Calculated properties

Calculations on the (11-3) surface plane of Ta4Nb4Ru [No. 12] with DFT (r2SCAN) yield a vacuum work function of 4.57 eV.
Calculations on the (112) surface plane of ThPdGa5 [No. 123] with DFT (r2SCAN) yield a vacuum work function of 3.98 eV.
Calculations on the (10-12) surface plane of BaPtZn [No. 194] with DFT (r2SCAN) yield a vacuum work function of 2.81 eV.
With DFT (r2SCAN), we obtain for the (114) surface plane of Ni8ZnSi2 [No. 71] (nonmagnetic calculation) a vacuum work function of 4.84 eV.
Calculations on the (221) surface of TiNbRe2 [Fm-3m] with DFT (r2SCAN) yield a vacuum work function of 4.15 eV.
Calculations on the (103) surface plane of TaIr5Al4 [No. 123] with r²SCAN+rVV10 yield a vacuum work function of 4.67 eV.
With DFT (r2SCAN), we obtain for the (130) surface plane of BaPd5Sn3 [No. 63] a vacuum work function of 3.86 eV.
Calculations on the (210) surface plane of Zr3Si [No. 86] with DFT (r2SCAN) yield a vacuum work function of 3.61 eV.
Calculations on the (100) surface plane of LiRh2Si2 [No. 127] with DFT (r2SCAN) yield a vacuum work function of 3.61 eV.
Calculations on the (312) surface plane of V6PdGa [No. 200] with DFT (r2SCAN) yield a vacuum work function of 3.91 eV.
Calculations on the (001) surface plane of Pd3Se [No. 63] with r²SCAN+rVV10 yield a vacuum work function of 4.78 eV.
With r²SCAN+rVV10, we obtain for the (111) surface plane of Heusler MgPd2Sb a vacuum work function of 4.82 eV.
With r²SCAN+rVV10, we obtain for the (001) surface plane of ThSnTe [No. 129] a vacuum work function of 4.26 eV.
With r²SCAN+rVV10, we obtain for the (110) surface plane of Hf2SnSb3 [No. 115] a vacuum work function of 4.54 eV.
With DFT (r2SCAN), we obtain for the (100) surface plane of Cu5Au6 [No. 71] a vacuum work function of 4.87 eV.
Calculations on the (131) surface plane of V2B3 [No. 63] with DFT (r2SCAN) yield a vacuum work function of 4.68 eV.
With DFT (r2SCAN), we obtain for the (105) surface of Mg7Au2In [I4/mmm] a vacuum work function of 3.64 eV.
With DFT (r2SCAN), we obtain for the (301) surface plane of Ta4W5 [No. 139] a vacuum work function of 4.81 eV.
Calculations on the (110) surface plane of MnFeP2 [No. 26] with DFT (r2SCAN) yield a vacuum work function of 5.17 eV.
Calculations on the (10-1) surface plane of La2IrGa [No. 11] with DFT (r2SCAN) yield a vacuum work function of 2.42 eV.
Calculations on the (01-18) surface plane of CePd5As [No. 148] with DFT (r2SCAN) yield a vacuum work function of 4.27 eV.
With DFT (r2SCAN), we obtain for the (01-12) surface plane of Mn5Fe [No. 164] a vacuum work function of 4.28 eV.
Calculations on the (101) surface plane of Ti3MoRe2 [No. 65] with DFT (r2SCAN) yield a vacuum work function of 4.05 eV.
Calculations on the (20-21) surface plane of LaNbGe3 [No. 194] with r²SCAN+rVV10 yield a vacuum work function of 3.82 eV.
With DFT (r2SCAN), we obtain for the (101) surface plane of Fe6AlSn [No. 123] a vacuum work function of 4.12 eV.
Calculations on the (112) surface plane of Pd5HgSb [No. 123] with DFT (r2SCAN) yield a vacuum work function of 4.81 eV.
Calculations on the (001) surface of LaPm2Si4 [Immm] with DFT (r2SCAN) yield a vacuum work function of 2.44 eV.
Calculations on the (01-14) surface plane of Mg5NbRh6 [No. 164] with DFT (r2SCAN) yield a vacuum work function of 4.34 eV.
With DFT (r2SCAN), we obtain for the (2-1-11) surface of Hf6C [P-31m] a vacuum work function of 3.90 eV.
With DFT (r2SCAN), we obtain for the (331) surface plane of Heusler LiNi2Sn (nonmagnetic calculation) a vacuum work function of 3.81 eV.
Calculations on the (211) surface plane of Co2TiSi [No. 225] with DFT (r2SCAN) yield a vacuum work function of 3.88 eV.
With DFT (r2SCAN), we obtain for the (112) surface of Zr2Ge [I4/mcm] a vacuum work function of 3.47 eV.